crystal; case; functional; remark; result
AlN(0001), with NH2 on three in four of the top Al atoms and NH3 on the rest; bis(dimethylamino)dimethylsilane adsorbed, 1.00 nm² cell; r2SCAN+rVV10; "not checked against measurements; the polar slab has an unscreened field"; adsorption energy for molecular (undissociated) adsorption, negative if favorable -0.61 eV
amorphous HfO2 with 6.7 OH per nm²; reaction HfCp(OMe)3 → Hf(C5H5)(OMe)2* + OMe* (HfCp(OMe)3 = (cyclopentadienyl)trimethoxohafnium), 1.19 nm² cell; HSE06-D3(BJ)//r2SCAN+rVV10; "not checked against measurements; one patch of a glass that a learned potential made"; reaction energy before product desorption, relative to the separated reactants -2.46 eV
gas-phase dissociation MoO(OMe)2 → MoO(OMe) + OCH3; -; CCSD(T)//ωB97X-D3(BJ); "not checked against measurements; some of this molecule's thresholds have a large triples correction; a ground state's spin is unsure"; dissociation energy at 0 K 4.00 eV
O_i in a-In-Zn-O (In:Zn = 1:1); at a site where it rests at charge 0 as a peroxide ion, with O bonded to Zn at 1.97 Å, In at 2.33 Å, In at 2.40 Å, and O bonded to In at 2.17 Å, Zn at 2.35 Å, In at 2.38 Å, Fermi level at the conduction band minimum, against ½O2; r²SCAN; "a learned potential made the glass; not checked against measurements, and a related check on crystals missed; one site in one model"; "defect formation energy, q = 0 0.67 eV; defect formation energy, q = -2 -0.01 eV"